{"compound": "Ni at the (310)[001] Σ5 STGB of bcc Mo", "system": "solute in place of Mo, solute density per area 1.27 nm⁻²", "method": "r²SCAN + Landauer transport", "remark": "this method missed its lab check on pure metals' clean boundaries; may not be converged", "increase in resistance-area product over the clean boundary [fΩ m²]": 0.099, "specific resistance [fΩ m²]": 0.765, "electron reflection coefficient R (mean) [%]": 48.4, "ballistic Landauer conductance per unit area [×10¹⁵ S/m²]": 0.6330}
{"compound": "carbon as an impurity at the asymmetrical 86° (8 -9 1 5)//(4 -3 -1 -15) boundary in h.c.p. ruthenium", "system": "lowest-energy structure located, 1.93 solutes per nm²", "method": "r²SCAN + Landauer transport", "remark": "this method missed its lab check on pure metals' clean boundaries", "increase in resistance-area product over the clean boundary [fΩ m²]": 0.012, "specific resistance [fΩ m²]": 0.826, "average electron reflection coefficient, incident from the (8 -9 1 5) grain [%]": 54.6, "average electron reflection coefficient, incident from the (4 -3 -1 -15) grain [%]": 60.5, "ballistic Landauer conductance per unit area [×10¹⁵ S/m²]": 0.6963}
{"compound": "fcc Cu Σ9 (221)[1-10] symmetrical tilt grain boundary containing H", "system": "solute in interstitial positions, 1.3 per nm² of boundary area", "method": "LAK + Landauer transport", "remark": "the same calculation in r2SCAN missed its lab check on pure metals' clean boundaries", "increase in resistance-area product over the clean boundary [fΩ m²]": 0.023, "specific resistance [fΩ m²]": 0.276, "electron reflection coefficient R (mean) [%]": 23.9, "ballistic Landauer conductance per unit area [×10¹⁵ S/m²]": 0.8654}
{"compound": "Si substituting for Ru at the Σ7 (321)[-111] symmetric tilt grain boundary in CsCl-type RuAl", "system": "1.0 solute atoms per nm²", "method": "LAK + Landauer transport", "remark": "the same calculation in r2SCAN missed its lab check on pure metals' clean boundaries; may not be converged", "increase in resistance-area product over the clean boundary [fΩ m²]": 0.090, "specific resistance [fΩ m²]": 1.27, "electron reflection coefficient R (mean) [%]": 63.4, "ballistic Landauer conductance per unit area [×10¹⁵ S/m²]": 0.4988}